Simulation summary

1. O* on Ir(211) with 3.7 pre-adsorbed O* per nm², slab area 1.09 × 10⁻¹⁴ cm² per cell: rev-vdW-DF2 smallest bond length between O of the adsorbate and Ir of the surface 2.03 Å